With HISS, we obtain for TiTa4 (space group R-3m) a computed Eg of 0.00 eV.